Rb6ScSe4 (P63mc) by r2SCAN+rVV10 => mean Rb Bader volume 33.6 Å^3, mean Sc Bader volume 12.3 Å^3, mean Se Bader volume 48.9 Å^3
ZnIr2Ca3 (#167) by DFT-r2SCAN => L* 74, CIE a* 0.00, b* 4, C* value in CIELAB color space 4
NiCo2V (#123) by DFT-r2SCAN => reflectance (λ = 450 nm) 68 %, reflectance (λ = 550 nm) 67 %, reflectance (λ = 633 nm) 69 %, reflectance (λ = 650 nm) 69 %
NpSrNaBr6 (#163) by r2SCAN+rVV10 => formation energy relative to the convex hull 58 meV/atom, cohesive energy of the solid 3.89 eV per atom, mass per unit volume 4.45 g cm⁻³, DFT+SOC formation energy -1.988 eV per atom
ZnFeLa2N (#123) by DFT-r2SCAN => imaginary dielectric function ε2 (interband only) at 3 eV 8.3, imaginary dielectric function ε2 (interband only) at 5 eV 4.9
C7H9NO (#7) by r2SCAN+rVV10 => closest H–O contact distance 1.00 Å, closest H–N contact distance 1.01 Å, closest C–H contact distance 1.08 Å, closest C–O contact distance 1.35 Å, C–C nearest-neighbor distance 1.39 Å
PtYAsO (#129) by DFT-r2SCAN => energy width ΔE of the hyperbolic window 0.89 eV, absorptive part ε2 of the interband dielectric function averaged from 800 to 2500 nm 10
Cd2AsO4F (#15) by DFT-r2SCAN => conduction-band effective mass at 17° from the a axis 0.35 m_e, conduction-band effective mass normal to that direction 0.33 m_e
MgPd6Sb2 (C2/m) by DFT-r2SCAN => ρλ along the worst axis 18.0 ×10⁻¹⁶ Ω m²
Fe2CaTlBr8 (#1) by DFT-HSE06 => calculated minimum direct band gap 2.35 eV, calculated electronic band gap Eg with SOC included 1.43 eV
CuMnLa2As2O2 (#115) by DFT-r2SCAN => real part ε1 of the complex permittivity for 633 nm light 11, Im(ε) at 633 nm 1.8
Ag9Ge2O8I (#12) by DFT-r2SCAN => elastic constant C46 -4.6 GPa
PmFrSe2 (#166) by r2SCAN+rVV10 => in-plane electron effective mass m*ab 0.43 m_e, electron mass parallel to the c-axis 0.58 m_e
SnCoLa2Ca (#123) by DFT-r2SCAN => number of electrons in occupied 5d states per La atom 2.4, DOS-weighted average of E − EF over occupied La 5d states -1.82 eV, number of electrons in occupied 4f states per La atom 0.2, DOS-weighted average of E − EF over occupied La 4f states -1.32 eV, number of electrons in occupied 3d states per Co atom 8.1, DOS-weighted average of E − EF over occupied Co 3d states -1.90 eV
Bi2Ag2S3Cl2 (#2) by DFT-r2SCAN => formation energy relative to the convex hull 0.0 meV/atom, cohesive energy of the solid 3.00 eV per atom, mass per unit volume 6.06 g cm⁻³, DFT+SOC formation energy -0.511 eV per atom
BeCdSe2 (#31) by DFT-r2SCAN => DOS effective mass md* of the conduction band 0.19 m_e, effective conduction band density of states (300 K) 2.1e+18 cm^-3, ΔE to next CB 0.43 eV, valence-band hole effective mass 0.71 m_e, hole DOS mass mdh 1.6 m_e, effective density of states in the valence band at 300 K 5e+19 cm^-3
PdLiF4 (#14) by DFT-r2SCAN => electron mass parallel to the c-axis 1.7 m_e, electron m* (∥ b) 2.9 m_e
KP2TeO8 (P-3) by r2SCAN shifted to the HSE06 gap => refractive index n (λ → ∞) 1.82, clamped-ion dielectric permittivity ε(∞) 3.30, n at 589 nm 1.91, Δn (long-wavelength limit) 0.127, birefringence at 589 nm 0.203, direct optical absorption onset E_onset at 1 μm⁻¹ 2.96 eV
NaZrO5P (#15) by DFT-HSE06 => calculated energy band gap 5.9 eV
Ti6RhSb2 (P-62m) by DFT-r2SCAN => Fermi-level DOS projected onto Ti 3d orbitals (per eV per Ti atom) 0.95, Fermi-level DOS projected onto Rh 4d orbitals (per eV per Rh atom) 0.26, Fermi-level DOS projected onto Sb 5s orbitals (per eV per Sb atom) 0.004, Fermi-level DOS projected onto Sb 5p orbitals (per eV per Sb atom) 0.040
Sn3Pd4ScCa2 (#115) by DFT-r2SCAN => imaginary dielectric function ε2 (interband only) at 0.5 eV 73, imaginary dielectric function ε2 (interband only) at 0.75 eV 62, imaginary dielectric function ε2 (interband only) at 1 eV 31, imaginary dielectric function ε2 (interband only) at 1.25 eV 22, imaginary dielectric function ε2 (interband only) at 1.5 eV 18, imaginary dielectric function ε2 (interband only) at 2 eV 11
Np2PaCa3N6 (#12) by DFT-r2SCAN => μ_0M_s 0.44 T, spin polarization at EF 99 %
LaBi3Ni4O12 (P1) by r2SCAN+U => closest Ni–O contact distance 2.00 Å, closest Bi–O contact distance 2.09 Å, closest La–O contact distance 2.28 Å
UCaLi2F8 (#82) by r2SCAN+U => absolute value of the spin moment μS at the U site (SOC included) 1.59 μB, spin contribution to the total magnetic moment with SOC 1.88 μB per formula unit
MgPd3In3 (R-3m) by DFT-r2SCAN => shear modulus of elasticity 36.4 GPa, E 97.9 GPa, negative ratio of transverse to axial strain 0.35, mass per unit volume 8.58 g cm⁻³, bulk modulus (K) 106 GPa, universal elastic anisotropy index 1.2
Zn7AuSr2 (#115) by DFT-r2SCAN => real part ε1 of the complex permittivity for 633 nm light -17, Im(ε) at 633 nm 14
Pd2Ni2Hf3As4 (#6) by DFT-r2SCAN => density of states at the Fermi energy 0.081 per eV per atom
Au3Pd4Zr2 (#12) by DFT-r2SCAN (remark: metallic, and in good metals electrons carry most of the heat) => Pugh's ratio B/G 2.95, longitudinal sound velocity 4.37 km s⁻¹, transverse speed of sound 2.11 km s⁻¹, vm 2.37 km s⁻¹, TD 275 K, minimum phonon thermal conductivity 0.73 W/(m·K)
CaSrRb2As2 (#115) by r2SCAN + spin-orbit coupling => valence-band spin splitting 0.00 meV, SOC-induced conduction-band spin splitting 0.00 meV
BiTlLi2Br6 (#148) by r2SCAN+rVV10 shifted to the HSE06 gap => refractive index n (λ → ∞) 2.05, clamped-ion dielectric permittivity ε(∞) 4.20, n at 589 nm 2.15, Δn (long-wavelength limit) 0.015, birefringence at 589 nm 0.020, Abbe number 13
Sr4BaS5 (#71) by r2SCAN+rVV10 => electron m* (∥ b) 0.42 m_e, electron effective mass along a 0.43 m_e, electron mass parallel to the c-axis 0.53 m_e
BiGaPd6Ba2 (#12) by DFT-r2SCAN => total DOS at the Fermi energy calculated with SOC 0.46 per eV per atom